Calculated properties

Crystal, Space group, Case, Theory, Remark, Result, expt.
Ca6YSe8, No. 139, "point defect Ta_{Ca}, 1 in 12", rev-vdW-DF2, -, electronic density of states near the Fermi level (within about 0.4 eV) 0.243 states/eV per atom, -
BaSr, -, "(10-10)-oriented film, about 11 Å thick, with Ca for the outermost Ba", DFT (r2SCAN), -, electronic density of states near the Fermi level (within about 0.2 eV) 1.361 states/eV per atom, -
Ti2NbMo3(010) surface, No. 38, 6.5 Å film, DFT (LDA), doubtful: it includes the strain energy of another functional's geometry, surface formation energy 2.92 J m⁻², -
RbNaMg2P2, No. 99, "point defect As_{P} (site 2 of 2), 25% As", hybrid DFT (HSE06), -, unit cell dimension a 4.401 angstrom; c lattice constant 7.932 angstrom; average distance from the impurity site to the 4 nearest atoms 2.667 angstrom, -
SrPbTi2O6, No. 12, "point defect Va_{Ti}× (site 2 of 2), 40-atom cell, from the pure elements", DFT (r2SCAN), -, defect formation energy 11.74 eV, -
Fe4Al3, -, "(001)-oriented film, about 10 Å thick ({100} on the underlying cubic axes), with Ga for the outermost Al", DFT (r2SCAN), -, magnetic moment 1.34 μ_B/atom, -
LaAuAl5Ga, No. 99, -, DFT (r2SCAN), -, E_f -0.49 eV/atom, -
AlB2-type VB2, -, -, DFT-PBEsol, -, unit cell dimension a 2.983 angstrom; c lattice constant 2.988 angstrom, "a = 2.998, c = 3.057 Å (AlB2 type)"